First-principles data

crystal; space group; case; functional; remark; result
interstitial O in non-crystalline Ga-Zn oxide of metal ratio Ga:Zn = 2:1; -; at a site where it rests at charge 0 as a peroxide ion, with O bonded to Zn at 1.94 Å, Ga at 2.20 Å, and O bonded to Ga at 1.90 Å, Zn at 2.00 Å, Fermi level at the conduction band minimum, against ½O2; r²SCAN; "a learned potential made the glass; not checked against measurements, and a related check on crystals missed; one site in one model"; "formation energy in charge state 0 0.87 eV; formation energy in charge state -2 -1.24 eV"
amorphous Si3N4 with 4.3 NH2 and 4.3 NH per nm²; -; "reaction N-H* + MoCl5 → N-MoCl4* + HCl at a full inhibitor layer of dichlorodimethylsilane (bound by SiMe2Cl2 + H* → SiC2H6Cl* + HCl; 2.6 per nm²), 1.16 nm² cell, gas at 10 Pa"; transition-state theory on rev-vdW-DF2//r2SCAN+rVV10; "not checked against measurements; from a constrained structure, not a true saddle; its edge-sharing tetrahedra may be unusually reactive; its electronic state is in doubt; one patch of a glass that a learned potential made; the slab has a lower form; with estimated vibrations"; "Arrhenius activation energy for reaction from the adsorbed state (400 °C) 0.96 eV; log10 of the first-order rate constant for reaction of the adsorbed species, in s⁻¹, at 400 °C 3.5"
pristine Mo(110); -; ordered monolayer of the phosphonic acid C12H11O3P (R-PO(OH)2 → RPO3H* + ½ H2, R = biphenyl-4-yl); r2SCAN+rVV10 on rev-vdW-DF2 geometries; this kind of calculation missed its lab check; grafting density giving the lowest per-molecule energy (of 3.58, 4.09 and 4.77) 4.77 molecules/nm²
hexagonal LiPd; No. 187; -; r2SCAN with spin–orbit coupling; not checked against measurements; "combined area of the spin-up and spin-down Fermi surfaces 25.6 Å⁻²; mean Fermi velocity v_F 9.47 ×10⁵ m/s; g(E_F), electronic density of states per atom at the Fermi level 0.258 states/(eV atom)"
gas-phase SiH2Cl2 oxidative addition at the iridium center of [Ir(acac)(CO)2] affording [Ir(SiH2Cl)(acac)Cl(CO)2]; -; acac: acetylacetonate; transition-state theory with Eckart tunneling on ωB97M-V//ωB97X-D3(BJ); "this method missed its lab check on rates; part of the path wasn't followed, so the barrier may be higher; may be far slower at low pressure"; "log₁₀ reaction probability per collision (100 °C, high-pressure limit) -17.2; log₁₀ reaction probability per collision (200 °C, high-pressure limit) -14.8; log₁₀ reaction probability per collision (300 °C, high-pressure limit) -13.2; log₁₀ reaction probability per collision (400 °C, high-pressure limit) -12.1"
vacancy-compensated Ni-doped Pca2₁ HfO2, Ni on 6.25% of cation sites and vacancies on 3.12% of O sites; -; stress-free, one quasi-random Hf30Ni2O62 cell, single domain, axis 1 the long one and 3 along the polarization as counted from fluorite; GGA-PBEsol; not checked against measurements; "stiffness matrix element C11 354 GPa; stiffness matrix element C22 366 GPa; stiffness matrix element C33 379 GPa; stiffness matrix element C23 130 GPa; stiffness matrix element C13 116 GPa; stiffness matrix element C12 142 GPa"
Te–Os pair (neutral atoms, isolated); -; lowest electronic state found, relative to the separate atoms; scalar-relativistic PBE0; not checked against measurements; "interatomic potential at 0.9 Å 491.7 eV; interatomic potential at 1 Å 312.2 eV; interatomic potential at 1.1 Å 200.8 eV"
gaseous Y(SMe)3⁻; -; doublet, anion of: tris(methanethiolato)yttrium; ωB97X-D3(BJ); -; "Hirshfeld atomic charge of Y 0.11 e; Hirshfeld charge on each methanethiolato ligand -0.37 e; Hirshfeld spin population on the Y atom 0.86; Hirshfeld spin population on each methanethiolato ligand 0.05"
clean α-Al2O3(0001) surface; -; reaction CCTBA → CO* + C11H10Co2O5* (dissociative adsorption), 1.37 nm² cell; HSE06-D3(BJ)//r2SCAN+rVV10; not checked against measurements; "reaction energy ΔE, separated reactants → product -0.43 eV; energy of reaction from isolated reactants to product, at the best site identified -1.14 eV"
tetragonal HfO2:Sc,Ta (P42/nmc, 3.12% Sc and 3.12% Ta relative to all cations); -; stress-free, one quasi-random Hf30ScTaO64 cell; LDA; not checked against measurements; "shortest axis of the pseudocubic unit cell 4.999 Å; b_pc (a_pc ≤ b_pc ≤ c_pc) 5.001 Å; length of the longest pseudocubic cell edge 5.101 Å"
amorphous SiO2 surface with an OH density of 4.1 nm⁻²; -; "reaction O-H* + Ru(cymene)(chd) → O-Ru(cymene)(chd·H)* (Ru(cymene)(chd) = (1,3-cyclohexadiene)(p-cymene)ruthenium) at a full inhibitor layer of bis(dimethylamino)dimethylsilane (bound by SiMe2(NMe2)2 + H* → SiC4H12N* + C2H7N; 2.1 per nm²), 1.45 nm² cell"; rev-vdW-DF2//r2SCAN+rVV10; "not checked against measurements; an unconfirmed saddle; one patch of a glass that a learned potential made; the slab has a lower form"; "energy of the transition state with respect to the separated reactants 1.13 eV; activation barrier from the adsorbed state 1.86 eV; transition-state energy difference between the inhibited and uninhibited surfaces (inhibited − uninhibited, each at its best site) 1.60 eV"
cubic platinum; No. 225; free-standing [111] nanowire (d = 0.44 nm), 7 atoms per repeat, 300 K, current along the wire; GGA-PBEsol; not checked against measurements; "conductance in the ballistic limit (Fermi energy shifted by -0.2 eV) 1.99 G₀; conductance in the ballistic limit (Fermi energy shifted by -0.1 eV) 2.46 G₀; conductance in the ballistic limit (Fermi energy shifted by +0.1 eV) 2.03 G₀; conductance in the ballistic limit (Fermi energy shifted by +0.2 eV) 1.58 G₀"